Calculated properties

| Formula | Space group | Theory | Cell volume per atom [Å³/atom] |
|---|---|---|---|
| BaSiV2O8 | P-3m1 | CHGNet 0.3.0 (machine-learned potential) | 15 |